First-principles data

PET-OMat-S (machine-learned potential) run on ZrTiPdSi3 [Amm2] finished: ΔE_f = -0.55 eV per atom
DFT (LDA) run on Ru2Pd3Si10 [I4/mmm] finished: ΔE_f = -0.33 eV per atom
PET-OMat-S (machine-learned potential) run on monoclinic Au₃Ag₃Sn₂ [Pm] finished: ΔE_f = 0.03 eV per atom
DFT-PBE run on orthorhombic RuNiCu [Fmm2] finished: ΔE_f = 0.29 eV per atom
PBE+D3(BJ) run on tetragonal CaHgCl₄ [P4̄m2] finished: ΔE_f = -1.54 eV per atom
DFT-PBE run on monoclinic ZrTaNbSi₆ [P2] finished: ΔE_f = -0.54 eV per atom
PET-OMat-S (machine-learned potential) run on orthorhombic MoReCo₂P₂ [Pmn2₁] finished: ΔE_f = -0.50 eV per atom
DFT-PBEsol run on CsCl-type NiMn finished: ΔE_f = 0.04 eV per atom
vdW-DF-cx run on hexagonal Ta₂VN₃ [P6̄] finished: ΔE_f = -1.49 eV per atom
MACE-MPA-0+D3(BJ) (machine-learned potential) run on rhombohedral BaAl₂ZrO₆ [R32] finished: ΔE_f = -3.08 eV per atom
DFT-PBE run on trigonal TaNbN₂ [P3̄m1] finished: ΔE_f = -1.11 eV per atom
DFT (LDA) run on cubic Tl₂LiSbI₆ [Fm3̄m] finished: ΔE_f = -0.99 eV per atom
MACE-MPA-0 (machine-learned potential) run on rhombohedral GeSi₄C₅ [R3m] (remark: doubtful: it includes the strain energy of another functional's geometry) finished: ΔE_f = 0.39 eV per atom
DFT-PBE run on Sn3TlN [Pm-3m] finished: ΔE_f = 0.46 eV per atom
DFT-r2SCAN run on orthorhombic Ge₂Si₃ [Imm2] finished: ΔE_f = 0.01 eV per atom
DFT (LDA) run on monoclinic WMoS₂Se₂ [Pm] (remark: doubtful: it includes the strain energy of another functional's geometry) finished: ΔE_f = -0.85 eV per atom